First-principles data

GaSnF4 (C2/m) was studied in r2SCAN, where its mean electron mass equals 0.95 m_e.
Within r2SCAN, α-Li5AlO4 is found to have a mean electron mass of 0.61 m_e.